First-principles data

thenardite (Na2O4S), ε_biax = +3% in the (001) plane, all other strains zero
functional: rSCAN
mean electron mass: 0.53 electron masses

LiNbO2 (P63/mmc, hexagonal), +2% biaxial strain parallel to (0001)
functional: DFT-PBEsol
mean electron mass: 1.53 electron masses

O6Pb2SnZr (P4/mmm, tetragonal), at the lattice parameters of Pb2TiSnO6
functional: DFT-PBE
mean electron mass: 0.27 electron masses

O6PbSnSr2 (I4/m, tetragonal), at a pressure of 6 GPa
functional: mBJ
mean electron mass: 0.34 electron masses

CdF3Rb (Pm-3m, cubic)
functional: RPBE
mean electron mass: 0.45 electron masses

smithsonite (ZnCO3) (R-3c), at 15 GPa
functional: optB88-vdW
mean electron mass: 0.76 electron masses

Be5O6Zn (Cm, monoclinic)
functional: DFT-PBE
mean electron mass: 0.58 electron masses

AlAs2Ga2Sb (Cm, monoclinic)
functional: DFT-PBEsol
mean electron mass: 0.04 electron masses

GeIn2O7Si (Cm, monoclinic)
functional: PBEsol+D3(BJ)
mean electron mass: 0.28 electron masses

cubic perovskite BaO3Ti, -1% [001] uniaxial strain
functional: GLLB-SC
mean electron mass: 0.74 electron masses
expt.: BaO3Ti (P4mm): electron mass = 6.5 m_e (n-type)

Sr2ZrSnO6 (I4/m), at 6 GPa
functional: DFT-r2SCAN
mean electron mass: 0.56 electron masses

MgSe2Zn (P3m1, trigonal), +0.75% [11-20] uniaxial strain
functional: DFT-PBE
mean electron mass: 0.13 electron masses

InN2Sc (Pmn21, orthorhombic), uniaxial ε_[001] = +2.4%, ε_⊥ = 0
functional: r2SCAN+D3(BJ)
mean electron mass: 0.34 electron masses

Al2B3N3P2 (Cm), at 5 GPa
functional: WC
mean electron mass: 0.43 electron masses

Ba2O9SrZr3 (Amm2, orthorhombic), at the lattice parameters of Ba2SrTi3O9
functional: DFT-PBEsol
mean electron mass: 0.48 electron masses

SnGeSi4O12 (C2), -2.4% biaxial strain in the (001) plane
functional: DFT-PBEsol
mean electron mass: 0.72 electron masses

GaSe, sheet
functional: r2SCAN+rVV10
mean electron mass: 0.17 electron masses

Bi2Sb2S3Te3 (R3m), +3% biaxial strain in the (001) plane
functional: r2SCAN+D3(BJ)
mean electron mass: 0.23 electron masses

Ge5N8Si (I-4, tetragonal), -0.75% biaxial strain parallel to (001)
functional: DFT-PBE
mean electron mass: 0.25 electron masses

Mg8S5Se3 (P3m1, trigonal)
functional: vdW-DF-cx
mean electron mass: 0.23 electron masses

GeO4Te (Cmmm, orthorhombic), at a pressure of 15 GPa
functional: DFT-PBEsol
remark: doubtful: the gap is so narrow that the bands may be inverted
mean electron mass: 0.76 electron masses

α-AlNaO2, +2.4% biaxial strain parallel to (0001)
functional: DFT-PBE
mean electron mass: 0.37 electron masses

RbScTi2O6 (I-42m), at 5 GPa
functional: DFT-PBEsol
mean electron mass: 1.26 electron masses

21R-SiC (R3m)
functional: vdW-DF-C09
mean electron mass: 0.51 electron masses
expt.: SiC (phase not stated): electron mass = 0.6 m_e

BaHfO7Ti2 (Imma, orthorhombic), at a pressure of 12 GPa
functional: DFT-PBEsol
mean electron mass: 0.91 electron masses

Bi2O6W (Cmce, orthorhombic)
functional: DFT-PBEsol
remark: doubtful
mean electron mass: 0.32 electron masses

BeHgS8Zn6 (P3m1, trigonal)
functional: DFT (LDA)
mean electron mass: 0.19 electron masses

LiZnF3 (Cmcm)
functional: DFT-PBE
mean electron mass: 0.57 electron masses

AlGaIn2O6 (Cm, monoclinic)
functional: DFT-PBEsol
mean electron mass: 0.22 electron masses

C5HfSi4 (Cm, monoclinic)
functional: GLLB-SC
mean electron mass: 0.54 electron masses

S3Ti (P21/m, monoclinic), ε_biax = +1.5% in the (001) plane, all other strains zero
functional: PBE+D3(BJ)
mean electron mass: 0.89 electron masses

Ge3O8Si (P2, monoclinic), -0.5% biaxial strain parallel to (001)
functional: DFT-PBE
mean electron mass: 0.25 electron masses